DFT results

| crystal | symmetry | case | functional | remark | result |
|---|---|---|---|---|---|
| L12 AlPt₃ | - | - | AM05 | - | DOS within ~0.4 eV of E_F 0.607 states/eV per atom |
| ordered BaGa₀.₅Al₀.₅ | R3m | neutral gallium vacancy, supercell of 28 atoms | optB88-vdW | - | DOS within ~0.4 eV of E_F 0.914 states/eV per atom |
| SrPtZn | P-6m2 | Hg substituting for Zn, 1 in 8 | r²SCAN+rVV10 | - | DOS within ~0.4 eV of E_F 0.383 states/eV per atom |
| NbRu2Al | Fm-3m | Cr substituting for Al, 1 in 8 | HSE06 hybrid DFT | - | DOS within ~0.4 eV of E_F 0.137 states/eV per atom; spin polarization around the Fermi energy 79.04 %; net spin magnetic moment per cell 3.003 μ_B; maximum local spin moment 3.236 μ_B |
| Cu2HgSnSe2Te2 | Fmm2 | - | r²SCAN+D3(BJ)-ATM | - | DOS within ~0.4 eV of E_F 0.138 states/eV per atom |
| Al₃NiY₃Ge₂ | P31m | - | v2-sregTM | - | DOS within ~0.4 eV of E_F 0.447 states/eV per atom |
| Pt₂Te | P6₃/mmc | iodine substitutional on tellurium, 1 in every 8 substituted | vdW-DF3-opt1 | - | DOS within ~0.4 eV of E_F 0.491 states/eV per atom |
| MnTiTe₄ | P-3m1 | - | HSE06 hybrid DFT | - | DOS within ~0.4 eV of E_F 0.350 states/eV per atom; spin polarization around the Fermi energy 56.94 %; maximum local spin moment 3.983 μ_B |
| ZrMoS4 | P-3m1 | neutral S vacancy (site 3 of 4), 48-atom cell | DFT-LDA | - | DOS within ~0.4 eV of E_F 0.321 states/eV per atom |
| Sn₂InPd₃ | C2/m | cadmium substitutional on indium, 1 in every 6 substituted | DFT (PBEsol) | - | DOS within ~0.4 eV of E_F 0.432 states/eV per atom |
| FeNb₃Zr₂ | R-3m | scandium substitutional on niobium, 16.7% Sc-doped | DFT (PBEsol) | - | DOS within ~0.4 eV of E_F 0.934 states/eV per atom |
| Hf₆C₅ | R-3m | - | DFT (PBEsol) | - | DOS within ~0.4 eV of E_F 0.397 states/eV per atom |
| Sc8C3N | R-3m | neutral N vacancy, 48-atom cell | r2SCAN meta-GGA | - | DOS within ~0.4 eV of E_F 0.623 states/eV per atom |
| Pd5InSb | P4/mmm | - | AM05 | - | DOS within ~0.4 eV of E_F 0.234 states/eV per atom |
| 1T-PtSe2 | P-3m1 | Al substituting for Pt, 1 in 9 | vdW-DF-cx | - | DOS within ~0.4 eV of E_F 0.220 states/eV per atom |
| Zn₂Cu₉Ge | P4/mmm | - | r²SCAN+D3(BJ)-ATM | - | DOS within ~0.4 eV of E_F 0.275 states/eV per atom |
| Sn₄AgPt₃Ba₂ | P-4m2 | cadmium substitutional on tin (site 1 of 3), 1 in every 16 substituted | DFT (PBEsol) | - | DOS within ~0.4 eV of E_F 0.513 states/eV per atom |
| CrCoP₂ | P2₁/m | iron substitutional on cobalt, 12.5% Fe-doped | MS-PBEl | - | DOS within ~0.4 eV of E_F 0.643 states/eV per atom |
| CoTi₃Zr₃Se₂ | P31m | - | DFT (PBEsol) | - | DOS within ~0.4 eV of E_F 0.832 states/eV per atom |
| Pd₈Si₂P | P-1 | neutral palladium-on-silicon antisite, supercell of 33 atoms | r²SCAN+SOC | - | DOS within ~0.4 eV of E_F 0.408 states/eV per atom |
| V₅TaC₆ | C2/m | - | HISS | - | DOS within ~0.4 eV of E_F 0.391 states/eV per atom |
| Sc2NiGa | P4/mmm | neutral Ga vacancy, 32-atom cell | DFT-LDA | - | DOS within ~0.4 eV of E_F 0.712 states/eV per atom |
| Ag4Sn3Se8 | R-3m | neutral Se vacancy (4-fold site), 30-atom cell | r2SCAN meta-GGA | - | DOS within ~0.4 eV of E_F 0.361 states/eV per atom |
| WMo2Al8 | C2/m | - | DFT (PBEsol) | - | DOS within ~0.4 eV of E_F 0.196 states/eV per atom |
| Ga₉Cu₂Sc₃ | Immm | yttrium substitutional on scandium (next to 12 Ga), 16.7% Y-doped | DFT (PBEsol) | - | DOS within ~0.4 eV of E_F 0.338 states/eV per atom |
| ZrY₂CaP₄ | P2/m | - | r²SCAN+D3(BJ) | - | DOS within ~0.4 eV of E_F 0.136 states/eV per atom |
| Ge₄Si₁₁C | Pm | neutral silicon vacancy (site 6 of 11), supercell of 32 atoms | HSE06 hybrid DFT | - | DOS within ~0.4 eV of E_F 0.089 states/eV per atom |
| Rh₅Sc₂B₂Si | P4/mbm | bismuth substitutional on silicon, 1 in every 4 substituted | HSE06 hybrid DFT | - | DOS within ~0.4 eV of E_F 0.176 states/eV per atom |
| Ir4Rh2Co2Al7Ga | R-3m | far pair | r2SCAN meta-GGA | doubtful | DOS within ~0.4 eV of E_F 0.363 states/eV per atom |
| W₈ZnN₉ | Cc | intermediate pair configuration | HSE06 hybrid DFT | doubtful: the average over energy may be far from the value at the Fermi level itself, and can even change the other way | DOS within ~0.4 eV of E_F 0.324 states/eV per atom |
| InTi₂N | R3m | neutral indium vacancy, supercell of 28 atoms | DFT (PBEsol) | - | DOS within ~0.4 eV of E_F 0.630 states/eV per atom |
| Fe2GaSi | P4/mmm | - | r2SCAN meta-GGA | - | DOS within ~0.4 eV of E_F 0.767 states/eV per atom; maximum local spin moment 0.111 μ_B |